Simulation summary

- reactant complex of the gas-phase protolysis Ir(acac)(cod) + HI → Ir(cod)I + Hacac, singlet; Hacac: acetylacetone (enol), acac: acetylacetonate, cod: 1,5-cyclooctadiene: r²SCAN-D4//ωB97X-D3(BJ) (remark: not checked against measurements) H_rel (298 K, separated reactants as zero) -69.8 kJ mol⁻¹
- pre-reaction adduct for gas-phase formation of Hf(OH)I₃ and SiI(OSiH₃)₃ from HfI₄ and Si(OH)(OSiH₃)₃, singlet; second reactant: a molecular model of a lone silanol; surface modeled: silica: r²SCAN-D4//ωB97X-D3(BJ) (remark: not checked against measurements) H_rel (298 K, separated reactants as zero) -60.5 kJ mol⁻¹